Simulation summary

Within r2SCAN, the (100) surface of CaBiO2I [I4mm] (4.0 Å film) is found to have a surface energy γ of 0.50 J m-2.